Calculated properties

rhombohedral LaAlO3 (R-3c), Ti_Al center / DD-RSH-CAM / shortest Ti–O bond length, q = +1 1.92 Å / displacement of Ti from the lattice site in charge state +1 0.00 Å / shortest Ti–O bond length, q = 0 1.98 Å / displacement of Ti from the lattice site in charge state 0 0.00 Å / shortest Ti–O bond length, q = -1 2.04 Å / displacement of Ti from the lattice site in charge state -1 0.00 Å